Simulation summary

With r2SCAN + spin-orbit coupling, we obtain for electrons as charge carriers in Ca3 P4 (Fdd2, No. 43) (remark: The undoped crystal's own electrons and holes change the coefficient by 10 μV/K or more up to 10¹⁸ per cm³ at 900 K, and the second set's often at heavier doping and lower temperature too. Those values hang on the gap, and on giving electrons and holes the same relaxation time. r2SCAN usually makes a gap too narrow. HSE06 gives these bands a gap of 1.47 eV) a Seebeck coefficient α for a doping density of 1e+18/cm³ at 900 K of -580 μV K⁻¹, a Seebeck coefficient α for a doping density of 1e+19/cm³ at 900 K of -500 μV K⁻¹, a Seebeck coefficient α for a doping density of 1e+20/cm³ at 900 K of -305 μV K⁻¹ and a Seebeck coefficient α for a doping density of 1e+21/cm³ at 900 K of -120 μV K⁻¹. With r2SCAN + spin-orbit coupling, we obtain for electrons in AgGeSiP3 (Cm) (remark: The undoped crystal's own electrons and holes change the coefficient by 10 μV/K or more up to 10²⁰ per cm³ at 300 K, up to 10²⁰ at 600 K and up to 10²⁰ at 900 K, and the second set's often at heavier doping and lower temperature too. Those values hang on the overlap, and on giving electrons and holes the same relaxation time. r2SCAN can close a real gap. HSE06 gives these bands a gap of 0.31 eV) a Seebeck coefficient α for a doping density of 1e+18/cm³ at 900 K of -61 μV K⁻¹, a Seebeck coefficient α for a doping density of 1e+19/cm³ at 900 K of -66 μV K⁻¹, a Seebeck coefficient α for a doping density of 1e+20/cm³ at 900 K of -106 μV K⁻¹ and a Seebeck coefficient α for a doping density of 1e+21/cm³ at 900 K of -119 μV K⁻¹. With HSE06 + spin-orbit coupling, we obtain for hole transport in ordered Mg0.5Zn0.5Se (Cm, No. 8) a Seebeck coefficient α for a doping density of 1e+18/cm³ at 900 K of 705 μV K⁻¹, a Seebeck coefficient α for a doping density of 1e+19/cm³ at 900 K of 507 μV K⁻¹, a Seebeck coefficient α for a doping density of 1e+20/cm³ at 900 K of 312 μV K⁻¹ and a Seebeck coefficient α for a doping density of 1e+21/cm³ at 900 K of 141 μV K⁻¹. Calculations on electrons as charge carriers in Ag1 In1 Mg2 Te4 (I-42m, No. 121) with HSE06 + spin-orbit coupling yield a Seebeck coefficient α for a doping density of 1e+18/cm³ at 900 K of -459 μV K⁻¹, a Seebeck coefficient α for a doping density of 1e+19/cm³ at 900 K of -274 μV K⁻¹ and a Seebeck coefficient α for a doping density of 1e+20/cm³ at 900 K of -152 μV K⁻¹.